Simulation summary

* Si₃N₄ on polar-face Al₀.₂₅Ga₀.₇₅N, N atom (bonded to 2 Si at 1.73 to 1.78 Å and 1 Ga at 2.01 Å; 2.7 Å from the defect's centre; 1.4 Å into the amorphous Si3N4 from the interface at the metal face (0001) of Al0.25Ga0.75N) at interstitial H (charge -1; 0.9 Å into the amorphous Si3N4 from the interface at the metal face (0001) of Al0.25Ga0.75N) in a stack: HSE06 (remark: one small model of the interface; a bond of the stack has broken) intrinsic-atomic-orbital (IAO) charge of N (ground state) -1.04 e